HSE gives Sr on Hf's site next to Ta on Hf's site in monoclinic HfO2 [P21/c] (charge -2, spin 1/2, about C1 symmetry, nucleus: O with 1 Ta at 2.04 Å and 2 Hf at 2.06 to 2.12 Å, 2.04 Å from the atom with the most spin) an isotropic hyperfine parameter a for ¹⁷O of 3.72 MHz, an electron–nuclear dipolar coupling constant T for ¹⁷O (A∥ = A_iso + 2T) of -3.47 MHz, a spin density integrated over the atom's Voronoi cell of 0.038 electrons and a PAW-sphere p spin population of the atom of 0.004 electrons.